When a C atom (in a molecule with no bond to the surface; bonded to O and Ru; one of 3 alike) of intact adsorbed tricarbonyl(1,3-cyclohexadiene)ruthenium on α-Al2O3 (0001) (hydroxylated, bridging OH: 15.3 nm⁻²) (surface coverage 0.73 nm⁻²) is calculated with HSE06 ΔSCF on r2SCAN+rVV10 geometries (remark: not checked against measurements; less sure, as electrons probably drifted into a level that the hole pulls down), the core-level C 1s binding-energy shift (relative to C bonded to O and Ru in gaseous Ru(chd)(CO)3) is -0.91 eV.
When the Sc–O scission reaction between H3PO4 and a water-solvated scandium silicate cluster (Sc(OH)2(H2O)-OSi(OH)3) (3 added explicit waters, c(etchant) = 1 mol/L, via initial addition of the new group to the metal) is calculated with ωB97M-V/C-PCM//B3LYP-D4 (remark: this method missed its lab check; the metal has fewer neighbors than in many solids, so may react far more easily than its film; the metal may hold too few waters; ωB97M-V's barriers on metals are below measured ones; forms with a further bridge, which can be much lower, were left out), the Gibbs energy barrier at 25 °C (largest rise from the reactants or any minimum reached first) is 53.5 kJ/mol and the log10 of the Eyring rate per bond in s⁻¹ (25 °C, 1 mol/L of etchant) is 3.4.
When the band of the symmetric N-H stretch of weakly hydrogen-bonded NH2 bonded to Si (2 modes per cell) at the reacting site after the step N-MoF5* + NH3 → N-MoF4(NH2)* + HF (earlier: MoF6 binds at N-H and loses F as HF; one surface proton had also moved) on β-Si3N4(0001) covered with NH2 (6.0 nm⁻²) and NH (6.0 nm⁻²) (1.5 nm² per periodic cell) is calculated with r2SCAN+rVV10 (remark: not checked against measurements; the product may have lower forms), the infrared intensity (per cell, field normal to the surface) is 7.8 km/mol.
When P replacing Si (P(Si)) in zircon-type ZrSiO4 (charge -2, spin 1/2, about C1 symmetry, nucleus: Zr with 8 O at 2.10 to 2.34 Å, 3.1 Å from the atom with the most spin) is calculated with PBEsol on HSE06 geometries (remark: this charge is never the stable one; the isotropic part is numerically unsure by about 3 MHz; the isotropic part lacks core polarization), the isotropic ⁹¹Zr hyperfine coupling a is 12.8 MHz.
We ran r2SCAN+rVV10 on a surface Ir atom (bonded to H and 9 Ir; 0.1 Å above the adsorbate-free surface's top heavy atom) beside intact adsorbed AlHMe2 on clean Ir(111) (surface coverage 0.98 nm⁻²) (remark: at best metastable, as a reacted form is lower) and found that its bond length Ir-H is 1.99 Å, its shortest bond length Ir-Ir is 2.70 Å and its longest bond length Ir-Ir is 2.74 Å.
When a Zn atom (neighbours O at 1.93, 2.02, 2.02 and 2.27 Å; H at 1.88 Å; nearest metal Zn at 2.96 Å; 1.88 Å from the defect) at an O vacancy with one H 2.3 Å away (charge 0; as H on metal; the missing O was bonded to 1 Ga and 2 Zn; the metals nearest to the vacant site are Ga at 1.6 Å, Zn at 2.0 Å, Zn at 2.7 Å, Ga at 3.0 Å and Ga at 3.7 Å) in amorphous InGaZnO4 of low density (5.53 g/cm³) is calculated with HSE06 on r2SCAN geometries (remark: not checked against measurements; a learned potential made the glass; the structure isn't a minimum in HSE06; it may ionize in a larger cell; the isotropic part lacks core polarization; this form is never the stable one in HSE06), the isotropic ⁶⁷Zn hyperfine coupling is 17.9 MHz, the principal ⁶⁷Zn hyperfine value (smallest in size) is 14.2 MHz, the principal ⁶⁷Zn hyperfine value (middle in size) is 16.2 MHz and the principal ⁶⁷Zn hyperfine value (largest in size) is 23.3 MHz.
We ran PBEsol at r2SCAN's lattice on As on C's site next to interstitial C in C in Fd-3m (charge -1, Cs symmetry, local vibrational mode: the 3rd highest of 5 found about its light atoms, mostly of atoms other than the defect's C) (remark: the defect has a further local mode, which wasn't calculated) and found that its harmonic wavenumber is 1450 cm-1.
When the band of the twist of CH2 bonded to C and O (the higher in wavenumber of 2 such; one mode per cell) at the reacting site after the step O-HfCl3* + glycol → O-HfCl2(OCH2CH2OH)* + HCl (earlier: HfCl4 binds at O-H and loses Cl as HCl) on α-cristobalite SiO2(101) with 4.9 single silanols per nm² (1.6 nm² cell) is calculated with rev-vdW-DF2 (remark: such values missed their lab check in r2SCAN+rVV10; the product may have lower forms), the harmonic wavenumber is 1254 cm-1.
We ran DFT-HSE06 on Ca on Ga's site next to Si on Ga's site in wurtzite GaN in P63mc (charge +1, spin 1/2, about C1 symmetry, nucleus: Si with 4 N at 1.73 to 1.80 Å, part of the defect, 5.36 Å from the atom with the most spin) (remark: the isotropic part lacks core polarization) and found that its isotropic ²⁹Si hyperfine coupling a is 0.18 MHz and its axial ²⁹Si hyperfine coupling b (A∥ = a + 2b) is -0.11 MHz.
When the reaction TaBr* → Ta* + Br* on Al-terminated Al3Ta(110) precovered with 17.9 Ta per nm² (1.4 nm² cell) is calculated with harmonic transition-state theory on r2SCAN+rVV10//rev-vdW-DF2 (remark: the same calculation in rev-vdW-DF2 missed its lab check on clean surfaces' barriers), the log10 of the forward rate constant in s⁻¹ (200 °C) is 11.1, the log10 of the forward rate constant in s⁻¹ (300 °C) is 11.2, the log10 of the forward rate constant in s⁻¹ (400 °C) is 11.4 and the log10 of the backward rate constant in s⁻¹ (300 °C, per site at unit coverages) is 9.4.
We ran DFT-r2SCAN on interstitial B near the interface of amorphous HfO2 on amorphous InGaZn4O7 (1.3 Å into the amorphous InGaZn4O7 from interface 2, bonded to 4 O at charge +3, Fermi level at the VBM of amorphous InGaZn4O7, against α-rhombohedral B) (remark: one site in one model; includes a wider rearrangement of the stack; not converged with the cell's size; not checked against measurements) and found that its formation energy (charge +3) is -8.48 eV.
When an O atom (bonded to 3 Al at 1.74 to 1.90 Å; 2.6 Å from the defect's centre; 4.7 Å into the amorphous Al2O3 from the other interface) at an O vacancy (charge +2; 5.4 Å into the amorphous Al2O3 from the interface) in a stack of a-Al2O3/β-Ga2O3(-201) is calculated with r2SCAN ΔSCF on HSE06 geometries (remark: atoms' shifts narrowly missed their lab check; one small model of the interface; the glass has partly ordered; includes a wider rearrangement of the stack; atoms move off their sites; includes this model's interface dipole), the core-level O 1s binding-energy shift (relative to the mean line inside the β-Ga2O3 without the defect) is 0.68 eV.
When the reaction SnCl4(g) + H* → SnCl3* + HCl(g) (exchange with a surface group; the two bonds swap partners) at a surface Sn atom next to Ge on hydrogen-passivated germanium (001) surface with 2×1 periodicity (in-plane supercell area 2.56 nm²) is calculated with transition-state theory on rev-vdW-DF2//r2SCAN+rVV10 (remark: not checked against measurements), the log10 of the rate of crossing the barrier in s⁻¹ (from the gas at 1 Torr, per free site, 300 °C) is -3.3, the log10 of the rate of crossing the barrier in s⁻¹ (from the gas at 1 Torr, per free site, 400 °C) is -2.5, the log10 of the rate of crossing the barrier in s⁻¹ (from the gas at 1 Torr, per free site, 500 °C) is -1.8, the log10 of the rate constant of crossing the barrier in s⁻¹ (from the adsorbed state, 300 °C) is 5.3, the log10 of the rate constant of crossing the barrier in s⁻¹ (from the adsorbed state, 400 °C) is 6.5 and the log10 of the rate constant of crossing the barrier in s⁻¹ (from the adsorbed state, 500 °C) is 7.4.
We ran r2SCAN+rVV10 on the band of the O-H stretch of OH bonded to Si (3 modes per cell) at the reacting site after the step O-H* + HfCl4 → O-HfCl3* + HCl on OH/Si(111) at 1 ML coverage (one OH atop each surface Si) (1.2 nm² per periodic cell) (remark: an idealized termination; the product may have lower forms) and found that its harmonic wavenumber of the band's lowest mode is 3765 cm-1 and its harmonic wavenumber of the band's highest mode is 3777 cm-1.
We ran HSE06 on r2SCAN geometries on a Ga atom (bonded to 5 O; 3.19 Å from the defect) at interstitial H (charge -1; as a hydroxyl; nearest metals Ga at 2.5 Å, Ga at 2.6 Å, In at 2.7 Å, In at 3.2 Å and Ga at 3.2 Å) in In-Ga-O in the amorphous phase (In:Ga at. ratio 1:2) (remark: such values missed their lab check; a learned potential made the glass; metals trap two of the electrons, and in HSE06 such forms are almost never as stable as charge +1) and found that its quadrupole coupling C_Q of ⁷¹Ga is 14.8 MHz.
When the band of the symmetric Ru-C stretch of CH2 bonded to C and three Ru (mixed with the skeletal bend at Ru bonded to C and 9 Ru; one mode per cell) at the reacting site before the step Et* → CH2=CH2* + H* (earlier: Et is adsorbed alone) on clean Ru(0001) (1.0 nm² per periodic cell) is calculated with r2SCAN+rVV10 (remark: such values missed their lab check in r2SCAN+rVV10), the harmonic wavenumber is 359 cm-1 and the harmonic wavenumber with D in place of H is 338 cm-1.
We ran rev-vdW-DF2 on the reaction CHCHNH2* → CHCHNH* + H* on Al-terminated Ni2Al3(10-11) (remark: this method missed its lab check) and found that its activation barrier from the adsorbed reactant is 0.94 eV.
We ran HSE06-D3(BJ)//r2SCAN+rVV10 on a neutral C atom on Si's site in clean Si(001)-2×1, calculated in a cell of four dimers (A_cell = 1.18 nm²) (remark: r2SCAN+rVV10 missed its lab check) and found that its segregation energy from the ninth atomic layer to the second atomic layer (negative if favourable) is -0.12 eV.
When the gas-phase dissociation Ni(Me-amd)2⁺ → Ni(Me-amd)⁺ + Me-amd (Me-amd: N,N'-dimethylacetamidinato) is calculated with ωB97M-V//ωB97X-D3(BJ) (remark: not checked against measurements), the dissociation energy at 0 K is 3.49 eV.
When Pd on Ga's site in zinc-blende GaP in F-43m (net spin 3 μB at charge 0 and 2 μB at charge -1) is calculated with DFT-HSE06 (remark: the spin is unsure; from an extrapolated curve; such barriers missed their lab check, and real ones can be far lower), the classical capture barrier from the configuration-coordinate curves (hole capture at charge -1) is 0.44 eV.
When an O atom (bonded to 3 Ga; 2.81 Å from the defect) at an O vacancy (charge +2; the missing O was bonded to 3 Ga; nearest metals Ga at 1.9 Å, Ga at 1.9 Å, Ga at 2.0 Å, Ga at 3.5 Å and Ga at 3.6 Å) in In-Ga-O in the amorphous phase (In:Ga at. ratio 1:5) is calculated with DFT-r2SCAN (remark: such values missed their lab check; a learned potential made the glass), the quadrupole coupling C_Q of ¹⁷O is 5.97 MHz and the field-gradient asymmetry η is 0.20.
When Gd on Zr's site in HfZrO4 in Cmmm (in the growth that favours it most, with chemical potentials relative to the elements of -7.92 eV for Gd and -9.04 eV for Zr) is calculated with r2SCAN with HSE06 band edges (remark: the host itself is unstable; the chemical potentials are unsure; the guest's 4f shell is frozen; not checked against measurements), the formation energy with Fermi level at valence band top (charge +1) is 2.20 eV.
When loss of N(CH3)2 from surface-bound AlH(N(CH3)2), giving AlH* + N(CH3)2*, on Al/Ru-terminated RuAl(110) is calculated with harmonic transition-state theory on r2SCAN+rVV10//rev-vdW-DF2 (remark: the same calculation in rev-vdW-DF2 missed its lab check on barriers; the slab's lower magnetic state isn't used), the log10 of the forward rate constant in s⁻¹ (200 °C) is 0.6, the log10 of the forward rate constant in s⁻¹ (300 °C) is 2.4, the log10 of the forward rate constant in s⁻¹ (400 °C) is 3.7 and the log10 of the backward rate constant in s⁻¹ (300 °C, per site at unit coverages) is 9.9.
We ran rev-vdW-DF2 on Sc in place of one Ni atom 0.1 Å below the Ni/Si-terminated NiSi(010) surface (axes b < a < c, Sc relaxes off the site) (remark: this method missed its lab check on pure metals; metastable, as a structure with a displaced host atom lies lower) and found that its substitution energy (Sc taken from solid Sc, Ni returned to ferromagnetic solid Ni) is -0.74 eV and its segregation energy (from the like site 5.0 Å deep, negative if this site is favored) is -2.64 eV.
We ran r2SCAN-D4//ωB97X-D3(BJ) on the gas-phase dissociative ionization e⁻ + MgCp2(OH2) → MgCp(OH2)⁺ + Cp + 2 e⁻ (remark: not checked against measurements) and found that its thermochemical threshold energy at 0 K is 8.30 eV.
When polar orthorhombic (Pca21) Hf0.5Zr0.5O2 with Al on 6.25% of the cation sites and Ta on 6.25% of the cation sites (Hf14Zr14Al2Ta2O64 SQS (one configuration), (001) film strained biaxially by 0%, collective polarization reversal, o-t-o path) is calculated with DFT-r2SCAN (remark: the same calculation in r2SCAN+rVV10 missed its lab check; the tetragonal structure is distorted; real films switch at far lower fields), the intrinsic coercive field from the path's steepest slope (forward) is 9.5 MV/cm and the intrinsic coercive field from the path's steepest slope (backward) is 10.8 MV/cm.
When zb-AlN with 4.17% As on the anion sublattice (no applied stress or strain, modeled with an Al48N46As2 cell) is calculated with DFT-PBEsol (remark: not checked against measurements), the lattice constant a is 4.426 Å.
We ran r2SCAN with HSE06 band edges on Fe replacing Zn (Fe(Zn)) in cubic ordered Mg0.25Zn0.75Se in P-43m, no. 215 (ordered phase of the alloy) (remark: this method missed its lab check) and found that its highest stable charge is 1 e and its lowest stable charge is 0.00 e.
When the etch step (*Ge)SiCl3 + Cl(g) → *Ge• + SiCl4(g) (Cl• breaking the last Si-Ge back bond, from the Si side) on Ge(111), with one H on each top Ge atom (1.25 nm² cell) is calculated with rev-vdW-DF2//r2SCAN+rVV10 (remark: not checked against measurements; the gas has taken charge in one state, which semilocal DFT tends to put too low; without the halogen atom's spin-orbit coupling), the adsorption energy before reaction (negative if bound) is -0.59 eV.
When the Ta-C pair (Ta(Zr)–C(O)) in monoclinic zirconia in P21/c, no. 14 (charge 0, spin 1/2, on the O site with 4 Zr at a mean 2.21 Å, about C1 symmetry, nucleus: Zr with 6 O at 2.04 to 2.29 Å and 1 C at 2.35 Å, 2.35 Å from the atom with the most spin) is calculated with DFT-HSE06 (remark: hardly checked against measurements for such a metal; this charge is never the stable one; the isotropic part lacks core polarization), the axial ⁹¹Zr hyperfine coupling b (A∥ = a + 2b) is -14.5 MHz.
When the reaction Al(CH3CH(CH2)CH3)3* → Al(CH3CH(CH2)CH3)2* + CH3CH(CH2)CH3* on Al/Sc-terminated Al3Sc(111) precovered with 15.3 Al per nm² (slab cell with a surface area of 2.03 nm²) is calculated with RPBE//rev-vdW-DF2 (remark: the surface itself rearranges; the layer rearranges into a higher form than its reference, and a lower one may exist; no saddle, as the path falls straight to the products), the energy of the proposed path's top relative to the gas-phase reactant is 0.29 eV.
We ran r2SCAN molecular dynamics on the recoil ejection of Cl from the surface of aminated monoclinic HfO2(001), with 3.8 bridging NH2 and 3.8 bridging OH per nm², then modified (added HCl: 0.9 per nm²) (individual trajectory of chlorine recoiling perpendicularly outward from 0.25 Å below the slab's highest atom, initial kinetic energy 6.103 eV, 1 Cl–Hf bond to the surface, 0 K, 1.06 nm² cell) and found that its force pulling the Cl back (at 8.8 fs) is 1.28 eV/Å, its force pulling the Cl back (at 19.3 fs) is 1.25 eV/Å, its force pulling the Cl back (at 28.3 fs) is 1.04 eV/Å, its force pulling the Cl back (at 38.8 fs) is 0.86 eV/Å and its force pulling the Cl back (at 50.8 fs) is 0.72 eV/Å.